Simulation summary

Task: estimate the r2SCAN+rVV10 result for InLu2 in #194.
Answer: K_0 66 GPa

Q: What does DFT-r2SCAN give for CDy2O5 in #63?
A: The K_0 is 146 GPa.

Task: estimate the r2SCAN+rVV10 result for Ga15IrSi8Te8 in #5.
Answer: K_0 59 GPa

Task: estimate the DFT-r2SCAN result for Ca2Cs3F7 in #139.
Answer: K_0 43 GPa

Q: What does DFT-r2SCAN give for BiGa2Sb in #122?
A: The K_0 is 47 GPa.

Task: estimate the DFT-r2SCAN result for palladium trifluoride in #150.
Answer: K_0 26 GPa

Q: What does r2SCAN+rVV10 give for La4Ni2Ru in I-42d?
A: The K_0 is 55 GPa.

Q: What does r2SCAN+rVV10 give for CoDySn in #62?
A: The K_0 is 81 GPa.

Q: What does DFT-r2SCAN give for As2Ga3LiTe2 in #115?
A: The K_0 is 46 GPa.

Task: estimate the DFT-r2SCAN result for Cu3In2 in P-3m1.
Answer: K_0 100 GPa

Q: What does DFT-r2SCAN give for InRhSb in #216?
A: The K_0 is 113 GPa.

Task: estimate the r2SCAN+U result for CoO56P16W7 in #2.
Answer: K_0 59 GPa

Task: estimate the r2SCAN+rVV10 result for Ba2GeS2Te2 in #11.
Answer: K_0 32 GPa

Task: estimate the r2SCAN+rVV10 result for Pb3Zr5 in #193.
Answer: K_0 108 GPa

Q: What does DFT-r2SCAN give for Co2Ge3Zr3 in #63?
A: The K_0 is 148 GPa.

Q: What does r2SCAN+rVV10 give for CoPb15Te24 in #1?
A: The K_0 is 29 GPa.

Q: What does r2SCAN+U+rVV10 give for I3LiMn in #12?
A: The K_0 is 13 GPa.

Q: What does DFT-r2SCAN give for InLa2Ni2 in #127?
A: The K_0 is 67 GPa.

Task: estimate the r2SCAN+rVV10 result for PbTi3O7 in P21/m.
Answer: K_0 155 GPa

Q: What does DFT-r2SCAN give for Ti2Mn3Ge in R-3m?
A: The K_0 is 95 GPa.

Task: estimate the r2SCAN+rVV10 result for La3YO6 in R-3.
Answer: K_0 128 GPa

Task: estimate the DFT-r2SCAN result for N4Zr5 in #164.
Answer: K_0 220 GPa

Task: estimate the DFT-r2SCAN result for FeRh4Si2 in #62.
Answer: K_0 225 GPa

Q: What does r2SCAN+U+rVV10 give for K3Ni2O4 in #63?
A: The K_0 is 52 GPa.

Task: estimate the DFT-r2SCAN result for Ca3Ga11 in Immm.
Answer: K_0 57 GPa

Q: What does r2SCAN+U+rVV10 give for Ni9O10 in P-1?
A: The K_0 is 195 GPa.

Q: What does DFT-r2SCAN give for rhodium ditelluride in #205?
A: The K_0 is 103 GPa.

Q: What does DFT-r2SCAN give for Sc6Ni2Pd in P-3m1?
A: The K_0 is 91 GPa.

Q: What does DFT-r2SCAN give for hcp thulium in #194?
A: The K_0 is 46 GPa.
In experiments on it, the bulk modulus is 44.5 GPa (hcp, 300 K, adiabatic).

Q: What does r2SCAN+rVV10 give for Cl6Cs4Mg in #167?
A: The K_0 is 18 GPa.

Q: What does r2SCAN+rVV10 give for Pd3Te8 in #148?
A: The K_0 is 71 GPa.

Task: estimate the DFT-r2SCAN result for Sc3Se4 in #139.
Answer: K_0 74 GPa